Simulation summary

RPBE-D3//r²SCAN+rVV10 run on atomic Cl adsorbed on the clean InP(110) surface, surface coverage 0.68 /nm² (remark: the same calculation in r2SCAN+rVV10 missed its lab check) finished: E_slab+ads − E_slab − E_ads,free = -2.31 eV, adsorption energy referenced to half a gas-phase Cl2 molecule = -1.01 eV